crystal	space group	system	theory	remark	result
cubic Y2O3	Ia-3	Hf on Y's site next to N on O's site, charge -1, C1 symmetry	HSE06 at r²SCAN's lattice	-	N–Hf bond length at the defect 2.029 Å
CuCl in its bulk form	F-43m	etch reaction CuCl(s) + NMe3(g) → CuCl(NMe3)(g)	rev-vdW-DF2//r²SCAN+rVV10	only r2SCAN+rVV10 has a lab check's verdict	overall reaction energy per atom removed 0.28 eV
zinc-blende AlAs	F-43m	O on As's site next to interstitial H, charge 0, atom: Al with 1 H at 1.87 Å, 1 O at 1.96 Å and 3 As at 2.55 to 2.59 Å, 1.9 Å from the defect	r²SCAN ΔSCF	such values missed their lab check, which had only other elements; one k-point can split like atoms by about 0.3 eV	Al 2p core-level binding energy shift from the defect-free crystal 0.96 eV; initial-state Al 2p binding-energy shift with respect to the pristine crystal 0.84 eV; final-state contribution to the Al 2p core-level shift relative to the perfect crystal 0.12 eV
zirconium disilicide	Cmcm, #63	interstitial carbon, CH4 and H2 partial pressures of 1 bar each, compound formation neglected	r²SCAN+rVV10 on rescaled r²SCAN geometries	not checked against measurements	base-10 logarithm of the solid solubility of carbon at 100 °C in atoms per matrix atom -43.3; base-10 logarithm of the solid solubility of carbon at 400 °C in atoms per matrix atom -21.9; base-10 logarithm of the solid solubility of carbon at 800 °C in atoms per matrix atom -11.7
amorphous oxide with a metal composition of In:Ga:Zn = 2:3:1	-	O atom (bonded to 2 In, 1 Ga and 1 Zn; 2.69 Å from the defect) at an O vacancy holding one H (charge -1; as H on metal; the missing O was bonded to 1 In, 1 Ga and 1 Zn; nearest metals In at 1.8 Å, Zn at 2.1 Å, Ga at 2.3 Å, In at 3.2 Å and In at 3.3 Å)	HSE06 on r²SCAN geometries	such values missed their lab check; a learned potential made the glass; it may ionize in a larger cell; metals trap two of the electrons, and in HSE06 such forms are almost never as stable as charge +1; includes a lasting rearrangement of the glass	electric quadrupole coupling constant C_Q of the O-17 nucleus -2.57 MHz
wurtzite gallium mononitride	P6_3mc, #186	lithium–iron defect pair (Li_i–Fe_Ga), charge +1, spin 5/2, about Cs symmetry, nucleus: N with 3 Ga at 1.94 to 1.95 Å and 1 Fe at 1.96 Å, 1.96 Å from the atom with the most spin, mean of 2 alike	r²SCAN on HSE06 geometries	in a test radical the isotropic part was over 25% off the all-electron value	isotropic part of the nitrogen-14 hyperfine tensor 6.11 MHz; ¹⁴N dipolar HFCC A_dip (A∥ = A_iso + 2A_dip) 1.06 MHz
(111) CaF2	-	reaction Ca* + 2 F* + 2 H(Me2amd)(g) → Ca vacancy + Ca(Me2amd)2(g) + 2 HF(g) (Me2amd = N,N'-dimethylacetamidinate) at a top Ca atom (originally bonded to 7 F), in-plane supercell area: 1.52 nm2	RPBE//r²SCAN+rVV10	r2SCAN+rVV10 missed its lab check on which materials etch	overall reaction energy per atom removed 5.65 eV
elementary step SiIN(C(CH3)(NCH3))(CH3)* → I* + SiN(C(CH3)(NCH3))(CH3)* on Sc/Si-terminated ScSi(010), axis setting c < a < b	-	-	RPBE//rev-vdW-DF2	the top lies below the separated reactants or products	activation energy (E_a) relative to the adsorbed reactant state -0.01 eV
rutile GeO2 (P42/mnm) with Ta on 2.08% of the Ge sites (7.5×10²⁰ cm⁻³)	-	periodic array of neutral dopants, at the undoped r2SCAN lattice, no spin-orbit coupling	r2SCAN meta-GGA	not checked against measurements; dopant states pin the Fermi level, so the carrier count is an estimate	average energy above E_V of the second-lowest minority-spin Ta d-derived level in the CB 5.26 eV; bottom of the second-lowest minority-spin Ta d level in the conduction band above the valence band edge 5.21 eV; E_top of the second-lowest minority-spin Ta-d resonance in the conduction band, relative to the valence-band maximum 5.33 eV; occupancy of the second-lowest spin-minority Ta d band inside the conduction band 0.0 %; on-site Ta weight of the 2nd-lowest minority-spin Ta d state in the CB 70 %
CH3CH2I* → C2H5* + I* step on the (111) facet of Rh precovered with 1.3 hfac per nm²	-	1.57 nm² cell, hfac: hexafluoroacetylacetonate	harmonic transition-state theory on r²SCAN+rVV10//rev-vdW-DF2	the same calculation in rev-vdW-DF2 missed its lab check on clean surfaces' barriers; the slab's lower magnetic state isn't used; further bonds break past the saddle	log10 of the forward rate constant in s⁻¹ at 200 °C 10.3; log10 of the forward rate constant in s⁻¹ at 300 °C 10.8; log10 of the forward rate constant in s⁻¹ at 400 °C 11.1; 300 °C reverse rate constant per site at unit coverages, log10(k/s⁻¹) -1.6
hafnium dioxide	Pca2_1, #29	tantalum–aluminum defect pair (Ta_Hf–Al_Hf), charge +1, spin 1/2, about C1 symmetry, nucleus: Ta with 7 O at 1.93 to 2.26 Å, part of the defect, 4.19 Å from the atom with the most spin	DD-PBE0 on HSE06 geometries	the electron may be partly the host's own	∫(ρ↑ − ρ↓) dV over the atom's Voronoi cell 0.000 electrons
oxidation by aqueous peracetic acid (PAA) of the Si-H bond in silicon modeled as a SiH2(SiH3)-H cluster	-	one-step oxidation, [etchant] = 1 M, 3 extra explicit H2O	ωB97M-V/SMD//B3LYP-D4	this method missed its lab check	contribution of the gas-phase electronic energy to Δ‡G at T = 25 °C 119.4 kJ/mol; continuum solvation correction ΔΔG_solv to the free-energy barrier at 25 °C -25.2 kJ/mol; ZPE part of the Gibbs barrier (25 °C) -0.7 kJ/mol; thermal contribution to the activation enthalpy (excluding zero-point energy) at 25 °C -0.3 kJ/mol; −TΔS‡ at 25 °C 48.7 kJ/mol
bare (100)-oriented silicon surface with asymmetric dimers in a primitive (2×2) pattern	-	Ru atom (in O4Ru; bonded to 4 O) of reacted RuO4 (inserted into a surface Si-Si bond), coverage = 0.85/nm2	HSE06 ΔSCF on r²SCAN+rVV10 geometries	not checked against measurements; other products may be lower; less sure, as electrons probably drifted into a level that the hole pulls down; about the mean of a spin-split line; less sure for a transition metal in a compound	ΔE_B(Ru 3d5/2) relative to Ru bound to 4 O in RuO4(g) -10.06 eV
α-cristobalite SiO2(101) with 4.9 single silanols per nm²	-	band of the Si-O stretch of OH bonded to Si (one mode per cell) at the reacting site after the step O-SiMe3* + MgCp2 → O-Mg(C5H5)* + Si(C5H5)Me3 (earlier: SiMe3(NMe2) binds at O-H and loses NMe2 as HNMe2), 1.6 nm² cell	r²SCAN+rVV10	not checked against measurements; the product may have lower forms	infrared intensity per cell for polarization perpendicular to the surface 68 km/mol
a-In-Ga-O (cation ratio In:Ga = 1:5)	-	O atom (of a hydroxyl; neighbours Ga at 1.84 Å (which has 4 O), In at 2.10 Å (6 O); H at 0.987 Å; 0.99 Å from the defect) at interstitial H (charge -1; as a hydroxyl; nearest metals Ga at 2.2 Å, In at 2.6 Å, Ga at 2.8 Å, Ga at 2.8 Å and Ga at 3.1 Å)	r²SCAN ΔSCF	a learned potential made the glass; metals trap two of the electrons, and in HSE06 such forms are almost never as stable as charge +1; includes a lasting rearrangement of the glass; without the cell's charged background, about 0.2 eV higher per unit of positive charge	O 1s core-level binding energy shift relative to the O average in the defect-free film 0.53 eV
cluster of 2 rhodium atoms on a bare (10-10)-oriented wurtzite ZnO substrate	-	most favorable adsorption geometry found, cluster unreacted with the surface	HSE06+D3(BJ)//r²SCAN+rVV10	the same calculation in r2SCAN+rVV10 missed its lab check; the intact adatom is only metastable; rests on an intact structure that is metastable against reacting with the surface	average adatom–adatom binding energy per atom of the cluster, isolated-adatom reference (positive = attractive) 0.63 eV; energy to remove one atom from the cluster as an isolated adatom 1.26 eV
O_i near Al2O3/As-terminated In0.5Ga0.5As(001)	-	0.4 Å into the In0.5Ga0.5As from interface 1, the upper As-terminated (001) face of In0.5Ga0.5As against Al2O3, bonded to 3 Al at charge 0, bonded to 3 Al at charge -2, Fermi level at the VBM of In0.5Ga0.5As, against O2 molecules	r2SCAN meta-GGA	one site in one model; the defect moves or rebonds away from this site; its depth differs with its charge; not checked against measurements	formation energy of the defect with charge q = -1 -4.10 eV; formation energy of the defect with charge q = -2 -3.79 eV
clean GaAs(001)-c(4×4)α	-	reaction H2O(g) → OH* + H* (dissociative adsorption; OH goes to the Ga atom and H to the As atom) at the two atoms of one dimer (bare Ga and bare As), the dimer is the middle one of its block, 1.28 nm² cell	rev-vdW-DF2//r²SCAN+rVV10	not checked against measurements	E_ads before reaction (negative = bound) -0.55 eV; reaction energy relative to the separated reactants -0.12 eV
amorphous oxide with a metal composition of In:Ga:Zn = 1:2:1	-	O atom (bonded to 1 In and 2 Ga; 3.45 Å from the defect) at an O vacancy holding one H (charge +1; as H on metal; the missing O was bonded to 1 In, 1 Ga and 1 Zn; nearest metals Zn at 2.0 Å, Ga at 2.0 Å, In at 2.9 Å, Ga at 3.1 Å and Ga at 3.2 Å)	r2SCAN meta-GGA	not checked against measurements; a learned potential made the glass; without the cell's charged background, about 0.2 eV higher per unit of positive charge; with the core hole its sign may differ	initial-state ΔBE(O 1s) vs. the O mean in the defect-free film -0.12 eV; initial-state contribution to the O 1s binding energy shift, referenced to the same atom with no defect present 0.04 eV
a-Ga-Zn-O (cation ratio Ga:Zn = 5:1)	-	O atom (bonded to 3 Ga; 3.50 Å from the defect) at interstitial H (charge +1; as a hydroxyl; nearest metals Ga at 2.5 Å, Ga at 2.6 Å, Ga at 3.1 Å, Ga at 3.4 Å and Ga at 3.5 Å)	r2SCAN meta-GGA	such values missed their lab check; a learned potential made the glass	electric quadrupole coupling constant C_Q of the O-17 nucleus 4.96 MHz; EFG asymmetry parameter η 0.25
OH/H-terminated AlN(10-10) (OH on every top Al, H on every top N) with 4.3 OH nm⁻² exchanged for Br	-	in-plane supercell area: 0.93 nm2	RPBE//r²SCAN+rVV10	the starting surface has a lower form	vacuum level offset between the modified and unmodified surfaces (modified minus unmodified), referenced to the bulk-like region of the slab 0.96 eV
exchange reaction AlH(CH3)2(g) + SnCl4(g) → AlH(CH3)Cl(g) + Sn(CH3)Cl3(g)	-	-	CCSD(T)//ωB97X-D3(BJ)	not checked against measurements; its basis overbinds saddles with such heavy atoms, so the barrier is probably too low	activation enthalpy at 298 K relative to the separated reactants on the singlet surface -3.4 kJ/mol
a-Ga-Zn-O (cation ratio Ga:Zn = 2:1)	-	O atom (bonded to 1 Ga and 2 Zn; 3.21 Å from the defect) at interstitial H (charge -1; as a hydroxyl; nearest metals Zn at 2.3 Å, Ga at 2.4 Å, Ga at 2.5 Å, Ga at 2.7 Å and Ga at 2.8 Å)	r2SCAN meta-GGA	not checked against measurements; a learned potential made the glass; metals trap two of the electrons; includes a lasting rearrangement of the glass; without the cell's charged background, about 0.2 eV higher per unit of positive charge; with the core hole its sign may differ	initial-state ΔBE(O 1s) vs. the O mean in the defect-free film -0.12 eV; initial-state contribution to the O 1s binding energy shift, referenced to the same atom with no defect present 0.14 eV
splitting of surface-bound CoH(PF3)4 into surface-bound Co(PF3)4 and H on the Co/Si-terminated (100) face of CoSi already carrying 2.6 N(CH3)2 adsorbates per square nanometer	-	periodic surface cell of 1.56 square nanometres	r²SCAN+rVV10//rev-vdW-DF2	the same calculation in rev-vdW-DF2 missed its lab check on clean surfaces' barriers; it may split as it lands; the slab's lower magnetic state isn't used	activation energy (E_a) relative to the adsorbed reactant state 0.42 eV